compound; case; theory; remark; excess specific resistance relative to the clean boundary [fΩ m²]; areal resistance [fΩ m²]; mean reflection coefficient for electrons arriving from the (3 -4 0) grain [%]; mean reflection coefficient for electrons arriving from the (2 -11 10) grain [%]; G/A (Landauer) [×10¹⁵ S/m²]
H_i in bcc Mo at the asymmetric Σ75 GB (3 -4 0)/(2 -11 10), 52.2°; site ranked 2 of 210 from the most stable by a learned potential, 0.67 solute atoms per nm²; PBEsol + Landauer transport; the same calculation in r2SCAN missed its lab check on pure metals' clean boundaries; 0.010; 0.916; 53.0; 52.3; 0.5751